DFT results

compound, space group, system, method, remark, result
bare wurtzite ZnO(10-10), -, "reaction Zn* + iPrOH(g) → Zn(OiPr)* + H* (on O) at a top Zn atom (originally bonded to 3 O), 1.34 nm² cell", RPBE//r2SCAN+rVV10, not checked against measurements, ΔE_uptake of the ligand -0.64 eV
Al-substituted m-phase ZrO2 (P21/c) with an Al cation fraction of 6.25% and a compensating O-vacancy fraction of 1.56%, -, "+1% biaxial strain relative to the polar phase's (001) plane, lowest-energy orientation for this phase, one Zr30Al2O63 SQS cell", r2SCAN+rVV10, -, effective coordination number of Al 5.2; mean bond length around Al 1.913 Å; effective coordination number of Zr 6.5; mean bond length around Zr 2.127 Å; effective coordination number of O 3.3; mean bond length around O 2.112 Å
diamond cubic silicon, -, "manganese on a lattice site (Mn_Si), charge -1, spin 2, about Cs symmetry, nucleus: Si with 4 Si at 2.33 to 2.36 Å, 3.94 Å from the atom with the most spin", r2SCAN on HSE06 geometries, may be spin-contaminated; the isotropic part lacks core polarization, ²⁹Si isotropic hf coupling (Axx + Ayy + Azz)/3 -6.99 MHz; axial spin-dipolar term b of the ²⁹Si A-tensor (A∥ = a_iso + 2b) -0.74 MHz
a-InGaZnO4 at a low density of 4.75 g/cm³, -, "O atom (bonded to 1 In, 1 Ga and 1 Zn; to 2 In, 1 Ga and 1 Zn without the defect; 2.36 Å from the defect) at an O vacancy (charge +2; the missing O was bonded to 2 In and 1 Zn; nearest metals In at 2.2 Å, Zn at 2.3 Å, In at 2.4 Å, Ga at 3.2 Å and In at 3.5 Å)", r²SCAN, such values missed their lab check; a learned potential made the glass; includes a lasting rearrangement of the glass, NQCC C_Q for ¹⁷O 4.96 MHz; electric-field-gradient (EFG) asymmetry η 0.52
dissociation of adsorbed CH3NCH2 into adsorbed CH3NCH and H on the Al/Ir-terminated IrAl(110) surface, -, -, harmonic transition-state theory on rev-vdW-DF2, this method missed its lab check on barriers; the saddle has no imaginary mode on a rigid slab, "200 °C forward rate constant, log10(k/s⁻¹) 8.7; 300 °C forward rate constant, log10(k/s⁻¹) 9.4; 400 °C forward rate constant, log10(k/s⁻¹) 10.0; log10 of the reverse rate constant in s⁻¹ at 300 °C, per site at unit coverages 3.9; common logarithm of the reaction probability per molecule striking the surface from the gas at 300 °C 0.0"
Si2H6(a) → SiH3SiH2(a) + H(a) on the Mo(110) surface with a preadsorbed chlorine density of 5.3 atoms/nm², -, surface cell area 1.12 nm², RPBE//rev-vdW-DF2, an adsorbate has partly split; it may split as it lands; the top lies below the separated reactants or products, transition-state energy relative to the adsorbed reactant 0.05 eV
wurtzite GaN containing 16.7 at.% yttrium relative to total cations, -, "unstressed, disorder represented by a single Ga40Y8N48 quasirandom cell", GGA-PBEsol, the same calculation in r2SCAN+rVV10 missed its lab check, "ordinary component of the high-frequency dielectric tensor, E ⊥ c 6.27; high-frequency dielectric constant parallel to the c axis 6.40"
gaseous SiHCl2OC(CH3)(CHC(CH3)(O)), -, -, ωB97X-D3(BJ), -, μ_tot 7.46 D
reaction PHBr2(g) + e⁻ → PBr2(g) + H⁻(g), -, -, B2GP-PLYP-D3(BJ)//ωB97X-D3(BJ), not checked against measurements, thermochemical threshold Eth(0 K) 2.44 eV
an isolated pair of neutral Ar and Rh atoms, -, "lowest electronic state found, relative to the separate atoms", scalar-relativistic CCSD(T), not checked against measurements, pair potential V(r) at r = 1.3 Å 30.79 eV; pair potential V(r) at r = 1.4 Å 20.25 eV; pair potential V(r) at r = 1.5 Å 13.26 eV; pair potential V(r) at r = 1.6 Å 8.617 eV; pair potential V(r) at r = 1.8 Å 3.293 eV; pair potential V(r) at r = 2 Å 1.448 eV
fluorinated rutile SnO2(110) (9.3 F/nm²), -, "ligand transfer F* + AlCl(CH3)2 → CH3* + AlFCl(CH3), which hands CH3 to a top Sn atom (originally bonded to 5 O and 1 F), 1.29 nm² surface cell", rev-vdW-DF2//r2SCAN+rVV10, r2SCAN+rVV10 missed its lab check on barriers; a barrierless path may exist; a higher saddle may lie on the way; a lower path may exist; much of the barrier may be the way back from a partly reacted state; other bonds change too; sensitive to the slab's thickness; the path was followed in a higher electronic state, TS energy relative to separated reactants -0.38 eV; reverse activation barrier relative to the adsorbed products 1.44 eV
amorphous HfO2 surface at a coverage of 6.7 OH per nm², -, "C atom (in C4H10Al; bonded to 2 H, C and Al; one of 2 alike) of the adsorbed product of the step O-H* + AlEt3 → O-AlEt2* + C2H6, coverage = 0.84/nm2", PBEsol ΔSCF on r2SCAN+rVV10 geometries, "not checked against measurements; one small patch, and a learned potential made the glass; the product may have lower forms", "C 1s binding energy minus that of C with bonds to 2 H, C and Al in triethylaluminium vapour -1.84 eV"
Si2N2O (disilicon dinitride oxide), "Cmc2_1, orthorhombic", "vacancy–carbon complex (V_N–C_N), charge +3, spin 1/2, about C1 symmetry, nucleus: C with 3 Si at 1.75 to 1.85 Å, part of the defect and with the most spin", r2SCAN on HSE06 geometries, in a test radical the isotropic part was over 25% off the all-electron value, A_iso(¹³C) 125 MHz; b(¹³C) (where A∥ = a + 2b) 68.9 MHz
"Cu2O(100) model of the Cu native oxide, with 5.6 bridging OH sites per nm²", -, "reaction O-[C6H11]* + Hf(NMe2)4 → O-Hf(NMe2)3* + [C6H11]NMe2 (Hf(NMe2)4 = tetrakis(dimethylamido)hafnium) at a full inhibitor layer of 3-hexyne (bound by hexyne + H* → C6H11*; 2.8 per nm²), 10 Pa gas pressure, 1.43 nm² cell", transition-state theory on HSE06-D3(BJ)//r2SCAN+rVV10, "not checked against measurements; a higher saddle may lie on the way; from a constrained structure, not a true saddle; with estimated vibrations", base-10 logarithm of the unimolecular rate constant from the adsorbed state in s⁻¹ at 250 °C -24.1
"GaN, layered hexagonal, buckling suppressed by constraint, cation-site dopants Mg (12.5%) and Hf (12.5%)", -, "unstressed, disorder represented by a single Ga36Mg6Hf6N48 quasirandom cell", r2SCAN+rVV10, not checked against measurements, ΔE vs. wurtzite (B4) 276.4 meV per formula unit
bare bixbyite In2O3(111) surface, -, "reaction In(dmae)2* + Hdmae(g) → In(dmae)3* + H* (on O) (dmae = 2-dimethylaminoethoxide) at a top In atom (originally bonded to 5 O), 1.78 nm² surface cell", rev-vdW-DF2//r2SCAN+rVV10, not checked against measurements; a state may be metastable; crowded by its periodic images; the last uptake includes an O atom's return to its site, ΔE_uptake of the ligand -0.61 eV